[transition-state theory on optB88-vdW//r2SCAN+rVV10] bare tungsten(110), dichlorobis(cyclopentadienyl)hafnium adsorbed on a full inhibitor layer of aniline (bound by aniline → C6H6N* + ½ H2; 2.7 per nm²), less one molecule per cell,, 1.48 nm² surface unit cell (remark: not checked against measurements; with estimated vibrations): Ea(molecular desorption, 250 °C) in the Arrhenius rate law = 1.18 eV, log10 of the rate constant for non-dissociative desorption in s⁻¹ at 150 °C = 4.6, log10 of the rate constant for non-dissociative desorption in s⁻¹ at 250 °C = 7.4, log10 of the rate constant for non-dissociative desorption in s⁻¹ at 350 °C = 9.2